Computed values

| Compound | Space group | System | Method | Remark | Result |
|---|---|---|---|---|---|
| MnSrGe | P4/nmm | uniaxial strain ε = +2% along [001] | PBEsol+DMFT | - | max. long-lived d moment (PM state) 2.570 μ_B; largest instantaneous d-shell moment m_inst 3.007 μ_B |
| PCl3 | P63 | at 0.5 GPa | HSE06+D3 | - | volumetric change -9.247 % |
| Al3TaTi2 | Cmmm | - | PET-OMAD-S (machine-learned potential) | - | Voigt–Reuss–Hill shear modulus 70.66 GPa; E_Hill 177.0 GPa; Poisson's ratio from the Hill-averaged bulk and shear moduli 0.253; longitudinal wave velocity of the polycrystalline aggregate 5.854 km/s; vt (polycrystal) 3.369 km/s; Debye temperature from elastic constants 443.0 K |
| SbSe2 | C2/m | - | rVV10 | - | volume 29.5 Å³/atom |
| GaYCO | R-3m | - | HSE12 | without LO-TO splitting | highest optical phonon frequency at Γ 681 cm⁻¹ |
| B8P5Sb3 | Pm | - | ωB97X | - | calculated lowest direct bandgap 5.532 eV |
| La3AsS2 | Immm | - | r2SCAN | - | density of states N(E) averaged over approximately EF ± 0.2 eV 0.444 states/eV per atom |
| Ru3Mn3Nb2TaTi3 | Cmm2 | - | PET-OMat-S (machine-learned potential) | - | bulk modulus B 206 GPa |
| Al2Pd4TiSc | P4/mmm | - | r2SCAN+rVV10 | - | formation energy -0.89 eV per atom |
| ZnCo2Nb | Fm-3m | +2.4% biaxial strain parallel to (001) | PBEsol | - | volume 12.6 Å³/atom |
| MoNbTi3Si3 | P4mm | - | SevenNet-l3i5 (machine-learned potential) | - | volume 15.3 Å³/atom |
| InTi3 | I4/mmm | - | vdW-DF | - | density of states N(E) averaged over approximately EF ± 0.2 eV 0.976 states/eV per atom; Fermi-surface average of vF 2.395 10⁵ m/s |